First-principles data

reactant complex of the gas-phase protolysis Ir(EtCp)(CO)2 + HCl → IrCl(CO)2 + EtCpH, singlet; EtCpH: 1-ethylcyclopentadiene
functional: ωB97X-D3(BJ)
ΔS with respect to the free reactants at 298 K and 1 bar: -135.7 J/(mol K)
sum of Hirshfeld atomic charges Σq over the fragment from reactant 1: 0.09 e

the reactant complex of the gas-phase ligand exchange WH(O)Cl3 + BH3 → WH2(O)Cl2 + BH2Cl, singlet
functional: ωB97X-D3(BJ)
ΔS with respect to the free reactants at 298 K and 1 bar: -164.1 J/(mol K)
r(W–B) for the extra bond linking the two reactants: 2.42 Å
MBO of the extra W–B bond between the two reactants: 0.26
r(O–B) for the extra bond linking the two reactants: 1.49 Å
MBO of the extra O–B bond between the two reactants: 0.72
sum of Hirshfeld atomic charges Σq over the fragment from reactant 1: 0.13 e

product complex of the gas-phase protolysis InCp + HI → InI + CpH, S = 0
functional: ωB97X-D3(BJ)
ΔS with respect to the free reactants at 298 K and 1 bar: -113.6 J/(mol K)
sum of Hirshfeld atomic charges Σq over the fragment from reactant 1: 0.27 e

intermediate in the gas-phase ligand-exchange reaction NbHCl4 + BH3 → NbH2Cl3 + BH2Cl, S = 0, new bonds formed and old bonds not yet broken
functional: ωB97X-D3(BJ)
ΔS with respect to the free reactants at 298 K and 1 bar: -154.3 J/(mol K)
r(Nb–B) for the extra bond linking the two reactants: 2.33 Å
MBO of the extra Nb–B bond between the two reactants: 0.41
r(Nb–H) for the extra bond linking the two reactants: 2.14 Å
MBO of the extra Nb–H bond between the two reactants: 0.21
sum of Hirshfeld atomic charges Σq over the fragment from reactant 1: 0.12 e

product complex of the gas-phase silylation Sc(Me-amd)Cp2 + SiH4 → Sc(Me-amd)(SiH3)Cp + CpH, singlet; Me-amd: N,N'-dimethylacetamidinate
functional: ωB97X-D3(BJ)
ΔS with respect to the free reactants at 298 K and 1 bar: -135.1 J/(mol K)
sum of Hirshfeld atomic charges Σq over the fragment from reactant 1: 0.27 e

product complex in the Zr(SiCl3)F3 + SiCl3F silylation channel of the gas-phase ZrF4 + Si2Cl6 reaction, S = 0
functional: ωB97X-D3(BJ)
ΔS with respect to the free reactants at 298 K and 1 bar: -147.2 J/(mol K)
r(Zr–Cl) for the extra bond linking the two reactants: 2.69 Å
MBO of the extra Zr–Cl bond between the two reactants: 0.42
sum of Hirshfeld atomic charges Σq over the fragment from reactant 1: -0.19 e

intermediate of the gas-phase ligand exchange Rh(acac)(cod) + SiH2Cl2 → RhH(cod) + SiHCl2OC(CH3)(CHC(CH3)(O)), singlet, whose only reacting bonds are the old Rh-O and the new Rh-H, off the path; acac: acetylacetonate, cod: 1,5-cyclooctadiene
functional: ωB97X-D3(BJ)
ΔS with respect to the free reactants at 298 K and 1 bar: -173.4 J/(mol K)
r(Rh–Si) for the extra bond linking the two reactants: 2.25 Å
MBO of the extra Rh–Si bond between the two reactants: 0.95
sum of Hirshfeld atomic charges Σq over the fragment from reactant 1: 0.23 e

product complex for the gas-phase protonolysis reaction Rh(CH3O)2F4 + CH3OH → Rh(CH3O)3F3 + HF, on the quartet potential energy surface
functional: ωB97X-D3(BJ)
ΔS with respect to the free reactants at 298 K and 1 bar: -159.1 J/(mol K)
r(F–H) for the extra bond linking the two reactants: 1.47 Å
MBO of the extra F–H bond between the two reactants: 0.16
sum of Hirshfeld atomic charges Σq over the fragment from reactant 1: -0.26 e
integrated spin density on the atoms of reactant 1: 2.19

gas-phase product complex Rh(N(CH3)2)F5·HF from the protonolysis RhF6 + HN(CH3)2, on the quartet potential energy surface
functional: ωB97X-D3(BJ)
ΔS with respect to the free reactants at 298 K and 1 bar: -120.0 J/(mol K)
sum of Hirshfeld atomic charges Σq over the fragment from reactant 1: -0.50 e
integrated spin density on the atoms of reactant 1: 2.04

gas-phase adduct of Zr(OH)F3 with H2O preceding protonolysis to Zr(OH)2F2 and HF, S = 0
functional: ωB97X-D3(BJ)
ΔS with respect to the free reactants at 298 K and 1 bar: -131.2 J/(mol K)
sum of Hirshfeld atomic charges Σq over the fragment from reactant 1: -0.22 e

the product complex of the gas-phase ligand exchange AlH(CH3)2 + SiF4 → AlH(CH3)F + SiF3CH3, singlet
functional: ωB97X-D3(BJ)
ΔS with respect to the free reactants at 298 K and 1 bar: -141.9 J/(mol K)
r(Al–F) for the extra bond linking the two reactants: 2.06 Å
MBO of the extra Al–F bond between the two reactants: 0.28
sum of Hirshfeld atomic charges Σq over the fragment from reactant 1: 0.14 e

reactant complex of the gas-phase abstraction Rh(EtCp)(chd) + CH3 → Rh(cyclo[C(CH2CH2)CHCHCHCH])(chd) + CH4, doublet; chd: 1,3-cyclohexadiene
functional: ωB97X-D3(BJ)
ΔS with respect to the free reactants at 298 K and 1 bar: -107.5 J/(mol K)
sum of Hirshfeld atomic charges Σq over the fragment from reactant 1: 0.00 e
integrated spin density on the atoms of reactant 1: 0.03

reactant complex of the gas-phase ligand exchange MoCp(CO)2(NO) + Al(CH3)3 → Mo(CH3)(CO)2(NO) + Al(CH3)2Cp, S = 0
functional: ωB97X-D3(BJ)
ΔS with respect to the free reactants at 298 K and 1 bar: -180.3 J/(mol K)
r(O–Al) for the extra bond linking the two reactants: 2.08 Å
MBO of the extra O–Al bond between the two reactants: 0.36
sum of Hirshfeld atomic charges Σq over the fragment from reactant 1: 0.28 e

intermediate of the gas-phase ligand exchange Ta(N(CH3)2)5 + SiH2Cl2 → TaH(N(CH3)2)4 + SiHCl2N(CH3)2, S = 0, new bonds formed and old bonds not yet broken
functional: ωB97X-D3(BJ)
ΔS with respect to the free reactants at 298 K and 1 bar: -209.3 J/(mol K)
r(Ta–Si) for the extra bond linking the two reactants: 3.03 Å
MBO of the extra Ta–Si bond between the two reactants: 0.18
sum of Hirshfeld atomic charges Σq over the fragment from reactant 1: 0.24 e

gas-phase adduct of Ta(NH2)F4 with NH3 preceding protonolysis to Ta(NH2)2F3 and HF, S = 0
functional: ωB97X-D3(BJ)
ΔS with respect to the free reactants at 298 K and 1 bar: -134.8 J/(mol K)
sum of Hirshfeld atomic charges Σq over the fragment from reactant 1: -0.28 e

reactant complex of the gas-phase protolysis Cu(P(CH3)3)Cp + HCOOH → Cu(P(CH3)3)(HCOO) + CpH, S = 0
functional: ωB97X-D3(BJ)
ΔS with respect to the free reactants at 298 K and 1 bar: -153.5 J/(mol K)
sum of Hirshfeld atomic charges Σq over the fragment from reactant 1: 0.02 e